Cu2PF (P-4m2) / PBE / lowest optical phonon at the zone centre (negative if imaginary) -36.67 cm⁻¹
ZrI4 (P-43m) / GW (G₀W₀@PBE) / calculated smallest direct gap 4.671 eV
TiV4Si3 (I4/mcm), biaxial ε∥ = +2.4%, (001) plane / MACE-MPA-0 (machine-learned potential) / energy relative to the unstrained cell 17.96 meV/atom / mean in-plane stress, positive in tension 8.634 GPa
RuIr (P4/mmm) / r2SCAN / density of states within about 0.2 eV of the Fermi level 0.882 states/eV per atom / mean Fermi velocity 7.190 10⁵ m/s